DFT results

| Compound | Space group | Functional | Result |
|---|---|---|---|
| trigonal Ag2Zn | P-3m1 | r²SCAN | Ag 4d PDOS at EF (states/eV/Ag atom) 0.039; Zn 3d PDOS at EF (states/eV/Zn atom) 0.005 |
| tetragonal HfPd5Zn4 | P4/mmm | r²SCAN | Hf 5d PDOS at EF (states/eV/Hf atom) 1.14; Pd 4d PDOS at EF (states/eV/Pd atom) 0.22; Zn 3d PDOS at EF (states/eV/Zn atom) 0.006 |
| orthorhombic Sr3Ag5In6 | Pmmn | r²SCAN | Sr 4d PDOS at EF (states/eV/Sr atom) 0.45; Ag 4d PDOS at EF (states/eV/Ag atom) 0.051; In 5s PDOS at EF (states/eV/In atom) 0.058; In 5p PDOS at EF (states/eV/In atom) 0.49 |
| cubic BaAuAl | P213 | r²SCAN | Ba 5d PDOS at EF (states/eV/Ba atom) 0.29; Au 5d PDOS at EF (states/eV/Au atom) 0.028; Al 3p PDOS at EF (states/eV/Al atom) 0.26 |
| monoclinic Ag4Au2Sn3 | C2/m | r²SCAN | Ag 4d PDOS at EF (states/eV/Ag atom) 0.050; Au 5d PDOS at EF (states/eV/Au atom) 0.081; Sn 5s PDOS at EF (states/eV/Sn atom) 0.062; Sn 5p PDOS at EF (states/eV/Sn atom) 0.49 |
| tetragonal LaSc2Co | P4/mmm | r²SCAN | La 5d PDOS at EF (states/eV/La atom) 1.49; La 4f PDOS at EF (states/eV/La atom) 0.17; Sc 3d PDOS at EF (states/eV/Sc atom) 0.56; Co 3d PDOS at EF (states/eV/Co atom) 0.15 |
| ZrZn4 | Imma | r²SCAN | Zr 4d PDOS at EF (states/eV/Zr atom) 1.20; Zn 3d PDOS at EF (states/eV/Zn atom) 0.013 |
| CaYAgAu | F-43m | r²SCAN | Ca 3d PDOS at EF (states/eV/Ca atom) 0.46; Y 4d PDOS at EF (states/eV/Y atom) 1.07; Ag 4d PDOS at EF (states/eV/Ag atom) 0.057; Au 5d PDOS at EF (states/eV/Au atom) 0.082 |
| trigonal CsKAu2Te2 | P-3m1 | r2SCAN+rVV10 | Au 5d PDOS at EF (states/eV/Au atom) 0.015; Te 5s PDOS at EF (states/eV/Te atom) 0.00; Te 5p PDOS at EF (states/eV/Te atom) 0.038 |
| NbV4Fe5 | P4/mmm | r²SCAN | Nb 4d PDOS at EF (states/eV/Nb atom) 0.77; V 3d PDOS at EF (states/eV/V atom) 0.75; Fe 3d PDOS at EF (states/eV/Fe atom) 0.58 |
| tetragonal Hf2Ni3Zn | P4mm | r²SCAN | Hf 5d PDOS at EF (states/eV/Hf atom) 0.45; Ni 3d PDOS at EF (states/eV/Ni atom) 0.28; Zn 3d PDOS at EF (states/eV/Zn atom) 0.006 |
| orthorhombic TiPdZn | Ama2 | r²SCAN | Ti 3d PDOS at EF (states/eV/Ti atom) 0.91; Pd 4d PDOS at EF (states/eV/Pd atom) 0.11; Zn 3d PDOS at EF (states/eV/Zn atom) 0.011 |